DFT results

Y substituting for Hf at the (-111) twin boundary in monoclinic HfO2, most stable site, charge -1, one solute atom per 1.32 nm² by r²SCAN (remark: no finite-size charge correction; the two grains differ in potential) → shortest Y-O distance from the solute 2.23 Å, Bader charge of the Y solute 2.25 e, Voronoi volume of the Y solute 11.6 Å³